compound & space group & system & functional & result \\
\hline
Li2PbO3 & C2/c & - & hybrid DFT (HSE06) & computed band gap 2.99 eV \\
Sc2SnC & P63/mmc & (10-10) surface & RPBE & adsorption energy of whole N2 in RPBE -0.23 eV \\
B1 Br5 Y4 & C2/m & - & DFT (r2SCAN) & formation energy -1.65 eV per atom \\
Pr2Co2Al & Immm & (011) surface, no spin & DFT-PBEsol & surface energy 1.26 J/m² \\
C1 Ho5 Si3 & P6_3/mcm & - & DFT (r2SCAN) & formation energy -0.74 eV per atom \\
Ti5In2O2 & Imma & - & DFT-PBEsol & density 6.00 g/cm³; energy above competing phases 87 meV/atom; states at Fermi level 0.65 per eV per atom \\
Bi2 Ca2 Se5 & P-3m1 & - & QSGW & computed band gap 1.74 eV \\
monoclinic BaBiO3 & C2/m & - & DFT (r2SCAN) & energy of the cheapest swap of two unlike atoms 1.86 eV \\